Calculated properties

r²SCAN run on Al4Ag6Sr (P-6m2) finished: DOS at the Fermi level = 0.37 per eV per atom
r²SCAN run on IrSr2 (C2/m) finished: DOS at the Fermi level = 0.51 per eV per atom
r²SCAN run on GaRuNiZr (F-43m) finished: DOS at the Fermi level = 0.57 per eV per atom
r²SCAN run on Rh3Sc2Si5 (C2/c) finished: DOS at the Fermi level = 0.34 per eV per atom
r²SCAN run on TaPd6Au5 (Cmmm) finished: DOS at the Fermi level = 0.28 per eV per atom
r²SCAN run on Rh2CoSe4 (C2/m) finished: DOS at the Fermi level = 0.020 per eV per atom
r²SCAN run on hexagonal Fe7C3 finished: DOS at the Fermi level = 0.46 per eV per atom
r²SCAN run on Mn2WTi3 (P4/mmm) finished: DOS at the Fermi level = 1.06 per eV per atom
r²SCAN run on SnCa2 (P6_3/mmc) finished: DOS at the Fermi level = 0.091 per eV per atom
r²SCAN run on Ag4RhMg5 (P4/mmm) finished: DOS at the Fermi level = 0.30 per eV per atom
r²SCAN run on Zr10C9 (C2/c) finished: DOS at the Fermi level = 0.22 per eV per atom
r²SCAN run on Pd12CuIn3 (P4/mmm) finished: DOS at the Fermi level = 0.67 per eV per atom
r²SCAN run on GaSc2Sb (Cmcm) finished: DOS at the Fermi level = 0.38 per eV per atom
r²SCAN run on Al3Au2RhZr2Hf (Amm2) finished: DOS at the Fermi level = 0.42 per eV per atom
r²SCAN run on HfCrN2 (I4_1/amd) finished: DOS at the Fermi level = 0.30 per eV per atom
r²SCAN run on Ga2Zn2La (P4/nmm) finished: DOS at the Fermi level = 0.29 per eV per atom